[a mean-field microkinetic model on optB88-vdW//rev-vdW-DF2 (worse than guessing on published processes)] nickel thermal ALD on the Ni(111) surface by alternating NiCl2 and (CH3)3CNH2 pulses, doses: 10 Pa for 2 s then 100 Pa for 10 s, with 5 s purges (remark: this model missed its lab check; growth may be false or begin too cold, as the functionals may put it too far downhill; no growth of Ni, with solid NiCl2 favoured): net GPC (Ni, 200 °C) = 0.00 atoms/nm²